Simulation summary

Q: What does DFT-r2SCAN give for a (100)-oriented surface of Cs2AuMnBr6 (I4/mmm, no. 139) (11.6 Å film)?
A: The net magnetic moment μ is 0.40 μ_B/atom.